Compound	System	Functional	Remark	Result
Mg_Al–Hf_Al complex at a (11-20)-oriented 180° domain wall in wurtzite-phase AlN	inversion domain boundary of armchair type, boundary area per complex 107 Å², charge state 0, constituents at (0.333, 0.667, 0) and (-0.667, -0.333, 0) in the nonpolar reference structure	PBEsol on r2SCAN+rVV10 geometries	not checked against measurements	binding energy to the wall (positive if they attract) 0.004 eV; size of its energy difference between the two domains 0.000 eV
V_O at the 180° domain wall parallel to (010) in the polar orthorhombic Pca2₁ phase of HfO2	with the tetragonal pattern reversed and the polar layers in register, which is locally Pbca, at +1% biaxial strain across the polar axis, charge 0, defect at (0.25, 0.75, 0.25) of the non-polar parent's cell, 3-fold O site, one defect per 53 Å² of wall	r2SCAN on r2SCAN+rVV10 geometries	not checked against measurements	binding energy to the wall (positive if they attract) 0.010 eV; size of its energy difference between the two domains 0.000 eV
Nb dopant on the Zr site at the 180° (010) domain wall in orthorhombic Pca2_1 ZrO2	Pbca-like wall, tetragonal mode reversed, polar layers in registry, charge state +1, defect at (0, 0, 0) in the nonpolar parent cell, one defect per 54 Å² of wall	PBEsol on r2SCAN+rVV10 geometries	not checked against measurements; uncorrected for its images' field, which can attract the wall	binding energy to the wall (positive if they attract) -0.005 eV; size of its energy difference between the two domains 0.000 eV
V_O at the 180° domain wall parallel to (100) in the polar orthorhombic Pca2₁ phase of ZrO2	with the tetragonal pattern reversed and the polar layers in register, charge +2, defect at (0.25, 0.75, 0.25) of the non-polar parent's cell, 3-fold O site, one defect per 51 Å² of wall	r2SCAN+rVV10	not checked against measurements; the wall slides freely from some places; the wall is held partway through a step, so it depends on the defects' spacing; uncorrected for its images' field, which can attract the wall	binding energy to the wall (positive if they attract) 1.056 eV